Computed values

compound, symmetry, system, theory, remark, result
rebonded SB steps on clean Si(001)-(2×1), -, "reaction H2O(g) → OH* + H* (dissociative adsorption) at the two atoms of the upper terrace's last dimer (bare Si and bare Si), 4.73 nm² supercell", transition-state theory on HSE06-D3(BJ)//r2SCAN+rVV10, "r2SCAN+rVV10 missed its lab check on barriers; the steps were kept buckled, though a level form with spins is lower in some methods", "log10 k (s⁻¹) for barrier crossing from the adsorbed state, 1000 °C 11.1"
P42/nmc tetragonal Hf0.5Zr0.5O2 containing 6.25% germanium on the metal sites, -, "film constrained in plane to the (111) net of the polar phase, biaxially strained by 0%, own lowest-energy orientation, alloy modeled by one Hf15Zr15Ge2O64 SQS", DFT-LDA, the same calculation in r2SCAN+rVV10 missed its lab check, "average clamped static dielectric constant 38.5; strain-clamped static relative permittivity normal to the film, c axis at about 55° to the normal 38.2; smallest principal component of the clamped static dielectric tensor 20.4; intermediate principal value of the clamped static dielectric tensor 46.2; largest principal low-frequency dielectric constant, clamped (fixed strain) 48.9"
low-density non-crystalline InGaZnO4 (mass density 5.53 g/cm³), -, "Ga atom (bonded to 4 O; 3.02 Å from the defect) at an O vacancy (charge +2; the missing O was bonded to 2 In and 2 Ga; nearest metals In at 2.3 Å, Ga at 2.5 Å, In at 2.6 Å, Ga at 3.0 Å and Ga at 3.3 Å)", DFT (r2SCAN), "not checked against measurements; a learned potential made the glass; without the cell's charged background, about 0.2 eV higher per unit of positive charge; with the core hole its sign may differ", "Ga 1s binding energy shift without final-state effects, relative to the Ga average in the defect-free film -0.04 eV; initial-state contribution to the Ga 1s binding energy shift, referenced to the same atom with no defect present 0.01 eV"
a-HfO2 with a surface OH coverage of 6.7 per nm², -, "reaction HfCl4 → HfCl3* + Cl* at a full inhibitor layer of benzenethiol (bound by PhSH + OH* → C6H5S* + H2O; 4.2 per nm²), less one molecule per cell,, surface cell area 1.19 nm²", r2SCAN+rVV10, one patch of a glass that a learned potential made, r‡(Hf–O) for the reacting atoms 2.38 Å; shorter active Cl-Hf distance in the transition state 2.58 Å; longer forming-or-breaking Cl-Hf distance at the TS 3.29 Å
reaction Ru(PF3)5(g) + 5/2 O2(g) → Ru(s) + 5 POF3(g), -, -, ωB97M-V with measured sublimation enthalpies, this method missed its lab check, 298 K reaction enthalpy -12.37 eV
the reaction Mo(CH2CHCHCH2)3(g) + 3/2 (CH3)2NNH2(g) → Mo(s) + 3/2 CH3NCH2(g) + 21/4 C2H4(g) + 3/2 HCN(g), -, -, ωB97M-V with measured sublimation enthalpies, this method missed its lab check, 298 K reaction enthalpy 0.86 eV
CH2NH(ads) → CHNH(ads) + H(ads) on Al3Sc(111) with mixed Al/Sc termination, -, -, RPBE//rev-vdW-DF2, -, "Ea from the adsorbed reactant 0.72 eV; transition-state level on the energy profile, with the gas-phase reactant as zero -0.59 eV"
bare Cu(111), -, "ordered monolayer of the amine C10H6F17N (R-NH2 → RNH2*, R = 1H,1H,2H,2H-perfluorodecyl), 2.6 molecules per nm², 1 per cell", r2SCAN+rVV10 on rev-vdW-DF2 geometries, not checked against measurements, grafting energy per molecule from the vapour onto the ungrafted surface (favourable when negative) -1.60 eV; work function of the surface without the monolayer 4.97 eV
α-quartz SiO2(10-10) with 7.6 vicinal silanols per nm², -, surface O atom (bonded to 2 Si; 1.1 Å below the surface's top heavy atom; one of 5 alike), r2SCAN+rVV10, -, internuclear distance of the oxygen-silicon bond 1.61 Å
a proton bound to N at the 180° domain wall on (11-20) in wurtzite AlN, -, "the armchair inversion boundary, charge +1, one defect per 107 Å² of wall, wall moving held flat", r2SCAN on r2SCAN+rVV10 geometries, not checked against measurements, "domain-wall motion barrier without the defect, for the same wall area 2.048 eV"
N_O near the a-Al2O3/bixbyite In2O3(001) interface, -, "site in bixbyite In2O3, depth 0.1 Å, origin at interface 1", HISS, one site in one model; includes a wider rearrangement of the stack; the same calculation in HSE06 missed its lab check, (+3/+2) charge-transition level measured from the valence-band top of bixbyite In2O3 1.87 eV; (+3/0) charge-transition level measured from the valence-band top of bixbyite In2O3 1.98 eV; (+2/0) charge-transition level measured from the valence-band top of bixbyite In2O3 2.03 eV
gas-phase reaction CH3C(O)NCH2 → CH2NCO + CH3, -, -, a collision-limit estimate on r2SCAN-D4//PBE0-D3(BJ) with Lindemann falloff, not checked against measurements, "log10(k_max / s⁻¹) at 300 °C in 100 Pa N2, with k_max an upper bound on the rate constant -4.3"
Sr3Ti2O7 (Ruddlesden-Popper), -, "(001) film clamped to the lattice of SrVO3, space group Ccce, the ideal Ruddlesden-Popper cell's axes a ≤ b", r2SCAN+rVV10, not checked against measurements, unit cell parameter a 3.818 Å; unit cell parameter b 3.818 Å; c lattice parameter 20.572 Å; volume per formula unit 149.97 Å³; average bond angle at anions shared by neighboring octahedra 175.5 degrees
gaseous NbF4(NHMe), -, name: tetrafluoro(methylamido)niobium, ωB97M-V//ωB97X-D3(BJ), -, Nb 4d AO contribution to the excess-electron MO (optimized anion) 74 %; F 2p AO contribution to the excess-electron MO (optimized anion) 15 %; weight of the relaxed anion's excess-electron orbital outside the span of the occupied free-atom shells 8 %; RMS radius of the excess-electron orbital in the relaxed anion 1.4 Å
carbon, Fd-3m, "slip by 1/6[11-2] on the (111) plane, glide-set plane", PBEsol on r2SCAN geometries, not checked against measurements, "γ_usf with in-plane atomic positions held fixed and relaxation along the plane normal 5606 mJ/m²; generalized stacking fault energy (GSFE) at the end of the slip path, relaxed only normal to the fault plane 250 mJ/m²"
the aqueous cleavage of the Si-Si bond of Si(OH)F2-SiH3 (a cluster model of silicon) by water, -, "3 further explicit waters, in pure water, associative path", ωB97M-V/SMD//B3LYP-D4, this method missed its lab check, "ΔGRC relative to isolated reactants (T = 25 °C) 14.5 kJ/mol; free energy of TS1 with respect to the isolated reactants at 25 °C (Si–O formation with 2 H transfers) 54.8 kJ/mol; ΔG(INT) vs. separated reactants (adduct, 25 °C) 33.4 kJ/mol; G_rel of TS2 (Si–Si scission + 3 H transfers, 25 °C, zero at isolated reactants) 93.3 kJ/mol; G_rel of the product complex (25 °C, reference: infinitely separated reactants) -106.1 kJ/mol"
"Cl-doped amorphous In-Ga-O (one Cl_O, In:Ga = 1:2)", -, "on a threefold O site with Ga neighbors at 1.86, 1.87 and 2.06 Å in the pristine host, Fermi energy at the conduction band edge, with respect to ½Cl2 and ½O2", hybrid DFT (HSE06), a learned potential made the glass; not checked against measurements; one site in one model; includes a lasting rearrangement of the glass, E^f (q = +1) 1.49 eV; E^f (q = -1) 3.15 eV
gaseous GeH2I2, -, name: diiodogermane, PBE0-D3(BJ)//ωB97X-D3(BJ), "not checked against measurements; probably a little low, as the bonds to iodine come out too short", vertical electron affinity (VEA) 0.45 eV; VDE of the anion 2.77 eV
a-Si3N4 with an areal density of 4.3 per nm² for NH2 and 4.3 per nm² for NH, -, "reaction N-H* + MoO2Cl2 → N-MoO2Cl* + HCl at a full inhibitor layer of CF3COOH (bound by CF3COOH + NH2* → C2O2F3* + NH3; 3.4 per nm²), less one molecule per cell,, surface cell area 1.16 nm², p = 10 Pa", transition-state theory on optB88-vdW//r2SCAN+rVV10, not checked against measurements; its edge-sharing tetrahedra may be unusually reactive; one patch of a glass that a learned potential made; the slab has a lower form; with estimated vibrations, Arrhenius activation energy of the reaction from the adsorbed state at 400 °C 1.14 eV; log10(k/s⁻¹) from the adsorbed state at 400 °C 4.7; log10 of the backward rate constant (s⁻¹) at 400 °C 12.7; log10 of the reactive sticking probability at 400 °C -5.7
hydroxylated monoclinic ZrO2 (-111) surface with a bridging OH density of 4.5 nm⁻², -, "reaction O-H* + MoO2Br2 → O-MoO2Br* + HBr, surface cell area 1.33 nm², p = 10 Pa", transition-state theory on optB88-vdW//r2SCAN+rVV10, r2SCAN+rVV10 missed its lab check on sticking probabilities; includes a rearrangement of the surface; the adsorbed molecule has a nearly broken bond; with estimated vibrations, "common logarithm of the net per-site reaction rate in s⁻¹ at 150 °C, competition from other reactions ignored 4.2; common logarithm of the net per-site reaction rate in s⁻¹ at 250 °C, competition from other reactions ignored 4.1; common logarithm of the net per-site reaction rate in s⁻¹ at 350 °C, competition from other reactions ignored 4.1; common logarithm of the net per-site reaction rate in s⁻¹ at 450 °C, competition from other reactions ignored 4.1"
"Sb-substituted SiGe (F-43m, 1.56% Sb occupancy on the Ge site, 3.7×10²⁰ cm⁻³)", -, "chemically ordered alloy, periodic neutral impurities, r2SCAN lattice of the undoped host, spin-orbit coupling neglected", HSE06 on r2SCAN geometries, not checked against measurements, Fermi energy EF above the conduction-band minimum (CBM) 0.152 eV
borosilicate glass with an atomic ratio B:Si = 4:15 (modeled as Si30B8O72), -, "reaction Si-O + HF → Si-F + H-O of one molecule with one Si-O bond, local geometry of one site selected for a low transition state: Si–O 1.62 Å, Si–O–Si 130°, 4 O nearest neighbours at the attacked Si, 2 Si at the leaving O", r2SCAN+rVV10, "barely checked against measurements; the glass is a bond-switching model; probably about 0.2 eV too low, to judge by coupled cluster on molecules; the attacked bond doesn't fully break", reaction barrier measured from the free molecule and the empty glass 0.57 eV; transition-state energy above the molecule's lowest state beside the bond 1.08 eV
ruthenium monoaluminide, Pm-3m, "Ti substituting for Al at the (110) antiphase boundary, 1/2[1-11] translation, with the structure then moved off ideal parallel to the fault plane", DFT (r2SCAN), not checked against measurements, "E_seg at the site nearest the fault plane, negative for binding -0.043 eV"
neutral K atom interacting with a neutral As atom in vacuum, -, "lowest potential curve found, separated-atom asymptote set to zero", scalar-relativistic LDA, not checked against measurements, interatomic potential at 1.8 Å 3.588 eV; interatomic potential at 2 Å 1.364 eV; interatomic potential at 2.2 Å 0.209 eV; interatomic potential at 2.4 Å -0.716 eV; interatomic potential at 2.6 Å -1.213 eV